formula  case  functional  remark  ΔE$_{removal}$ at the most favorable site found, with any ligands drawn from the surface [eV]
4H-SiC(0001), with one H on each top Si atom, after replacing 9.2 H per nm² by Cl  removal of one surface atom as SiCl4(g), 0.98 nm² cell  RPBE//r2SCAN+rVV10  not checked against measurements; a rebuilt layer, which a real surface needn't reach; an upper bound; on the hexagonally stacked one of this polytype's two terraces  4.21